Compound	System	Theory	Remark	Mean optical permittivity
t-phase ZrO2 (space group P42/nmc) with 6.25 cation% Ti	clamped to the polar phase's (111) plane at +2% biaxial strain, in its own lowest orientation, one quasi-random Zr30Ti2O64 cell	LDA	not checked against measurements; the tetragonal cell is distorted, and is tetragonal only on average	5.60
Ga/F co-substituted tetragonal ZrO2 of space group P42/nmc, with Ga on 3.12% of cation sites and F on 1.56% of anion sites	stress-free, one quasi-random Zr31GaO63F cell	r2SCAN	not checked against measurements	5.00